DFT results

[DFT (r2SCAN)] Al3Ru2 (I4/mmm), interstitial nitrogen atom (N_i), most favorable position, N surrounded by 2 Al and 4 Ru atoms, supplied by NH3 decomposition with H2 evolution (remark: not checked against measurements): solution energy (without zero-point energy) = 1.38 eV, solution energy (with zero-point energy) = 0.97 eV
[LAK on r²SCAN geometries] amorphous InGaZnO_x (In/Ga/Zn molar ratio 1/1/2), Ga atom (bonded to 4 O; 3.68 Å from the defect) at interstitial H (charge -1; as a hydroxyl; nearest metals Zn at 2.4 Å, Ga at 2.6 Å, Ga at 2.7 Å, Zn at 3.0 Å and Ga at 3.0 Å) (remark: such values missed their lab check; a learned potential made the glass; metals trap two of the electrons, and in HSE06 such forms are almost never as stable as charge +1): quadrupole coupling C_Q of ⁷¹Ga = 9.3 MHz
[CCSD(T)//ωB97X-D3(BJ)] gas-phase dissociative ionization e⁻ + (SiH2O)3 → H5O3Si3 (SMILES O1[SiH]O[SiH2]O[SiH2]1) + H⁺ + 2 e⁻, parent molecule: cyclotrisiloxane (remark: not checked against measurements): thermochemical threshold energy at 0 K = 17.65 eV
[DFT (r2SCAN)] zinc-blende silicon carbide, interstitial hydrogen atom (H_i), defect charge of +1 (remark: rough, as an atom is too loosely held to be harmonic; its structure depends on the supercell's size): on-site force constant of H (softest direction) = 0.9 eV/Å², on-site force constant of H (intermediate direction) = 3.3 eV/Å², on-site force constant of H (stiffest direction) = 25.9 eV/Å²
[r²SCAN-D4//ωB97X-D3(BJ)] ionizing collision of an electron with a free TiCl2(NH3) molecule producing TiCl(NH3) + Cl⁺ + 2e (remark: not checked against measurements; a ground state's spin is unsure): thermochemical threshold energy at 0 K = 18.14 eV
[scalar-relativistic r²SCAN] Ba–Hg pair (neutral atoms, isolated), minimum-energy electronic state among those found: energy of the next electron configuration found above the lowest (3.5 Å apart) = 0.18 eV
[hybrid DFT (HSE06)] interstitial H in amorphous In-Ga-Zn oxide (In:Ga:Zn = 1:2:1), 171-atom sample no. 4, Fermi level at the conduction band minimum, against ½H2 (remark: a learned potential made the glass; not checked against measurements): formation energy at the most stable site (charge +1) = -1.12 eV, formation energy at the most stable site (charge -1, counting only the hydride at -1) = 0.73 eV
[HSE06 on r²SCAN geometries] a-InGaZnO4 model prepared by cooling at 270 K/ps, Zn atom (neighbours O at 1.98, 2.07, 2.12 and 2.17 Å; H at 1.73 Å; nearest metal Zn at 2.78 Å; 1.73 Å from the defect) at interstitial H (charge -1; as H on metal; nearest metals Zn at 1.7 Å, In at 1.9 Å, Zn at 2.6 Å, Ga at 2.8 Å and Ga at 3.0 Å) (remark: such values missed their lab check; a learned potential made the glass; usually not the lowest form at this charge; the sign means little, as η is near 1): quadrupole coupling C_Q of ⁶⁷Zn = -10.9 MHz, field-gradient asymmetry η = 0.97
[r²SCAN on r²SCAN+rVV10 geometries] Si(100)-(2×1) with two H atoms per dimer, one at each end, surface Si atom (bonded to 3 Si, and to O of the adsorbate; level with the adsorbate-free surface's top heavy atom) beside reacted acetone (turned into C3H7O (with H from the slab, on Si)), at a coverage of 0.85/nm² (remark: other products may be lower): Bader charge of Si (ground state) = 0.88 e, Bader charge of Si (with the core hole, counting its charge) = -0.22 e
[ωB97M-V/SMD//B3LYP-D4 with no outer waters] aqueous [RuF(OH)4(H2O)]⁻ ion, six-coordinate octahedral, total spin 1: intrinsic atomic orbital charge on Ru = 1.70 e, intrinsic atomic orbital charge on the F ligand = -0.68 e, mean intrinsic atomic orbital charge per hydroxide ligand = -0.54 e, intrinsic atomic orbital charge on the water ligand = 0.16 e, intrinsic atomic orbital charge on the most positive H = 0.438 e, spin population on Ru = 1.64
[r²SCAN+rVV10] amorphous Al2O3 with 7.2×10¹⁴ OH/cm², reaction [C2H3O2]* + Mo(MeCp)(CO)2(NO) → [C2H3O2]Mo(MeCp)(CO)(NO)* + CO (Mo(MeCp)(CO)2(NO) = dicarbonyl(methylcyclopentadienyl)(nitrosyl)molybdenum) at a full inhibitor layer of acetic acid (bound by AcOH + OH* → C2H3O2* + H2O; 5.4 per nm²), less one molecule per cell,, surface cell area 1.11 nm² (remark: an unconfirmed saddle; one patch of a glass that a learned potential made; the reference layer relaxed to a lower form; the slab has a lower form): reacting Mo-O distance at the transition state = 2.44 Å, reacting Mo-C distance at the transition state = 2.46 Å
[PBE0-D3(BJ)//ωB97X-D3(BJ)] gas-phase abstraction Ir(EtCp)(chd) + CH3 → Ir(cyclo[C(CH2CH2)CHCHCHCH])(chd) + CH4, chd: 1,3-cyclohexadiene (remark: the same calculation in ωB97M-V missed its lab check on transition metals' reaction enthalpies): reaction enthalpy at 298 K = -17.9 kJ/mol
[r²SCAN-D4//ωB97X-D3(BJ)] gaseous NMe2, name: dimethylaminyl radical (remark: not checked against measurements): vertical ionization energy = 9.36 eV, vertical electron affinity = 0.18 eV, anion vertical detachment energy = 0.45 eV
[DFT (PBEsol)] [001] symmetric tilt boundary Σ17(410) in Rh (fcc) (remark: the same calculation in r2SCAN missed its lab check): grain boundary energy = 1.831 J/m²
[r²SCAN ΔSCF on HSE06 geometries] SiO2 on Si(110) (model 2), mean line of the regular Si atoms inside the amorphous SiO2 in a stack (remark: one small model of the interface; includes this model's interface dipole): core-level Si 2p binding energy (from the valence band maximum of Si, calibrated to one measured line) = 103.40 eV
[transition-state theory with Eckart tunneling on ωB97M-V//ωB97X-D3(BJ)] the gas-phase protolysis SiHCl3 + N2H4 → SiCl3NHNH2 + H2 (remark: this method missed its lab check on rates): log10 of the rate constant in cm³ molecule⁻¹ s⁻¹ (100 °C, high-pressure limit) = -32.8, log10 of the rate constant in cm³ molecule⁻¹ s⁻¹ (200 °C, high-pressure limit) = -29.1, log10 of the rate constant in cm³ molecule⁻¹ s⁻¹ (300 °C, high-pressure limit) = -26.5, log10 of the rate constant in cm³ molecule⁻¹ s⁻¹ (400 °C, high-pressure limit) = -24.7